We ran r2SCAN ΔSCF on r2SCAN+rVV10 geometries on a surface Cu atom (bonded to O, and to I of the adsorbate; 0.6 Å below the adsorbate-free surface's top heavy atom; one of 2 alike) beside reacted SiH2I2 (split into H2ISi (on Cu and O) and I (on Cu)) on Cu2O(111) (clean surface) (coverage 0.81 per nm²) (remark: its lab check passed, but had no case like this; another termination may be more stable; the surface is metastable, as it has a lower form; includes a rearrangement of the slab; other products may be lower; less sure for a transition metal in a compound) and found that its Cu 2p3/2 relative binding energy (substrate line set to zero) is 0.42 eV, its initial-state contribution to the Cu 2p3/2 core-level shift relative to the substrate peak is -0.22 eV and its final-state (screening) contribution to the Cu 2p3/2 binding energy shift from the substrate line is 0.64 eV.